DFT results

Q: What does DFT (LDA) give for the scandium gallium aluminum nitride ScGaAlN3 (space group I4mm)?
A: The orientationally averaged effective hole mass (harmonic average) is 0.311 m_e.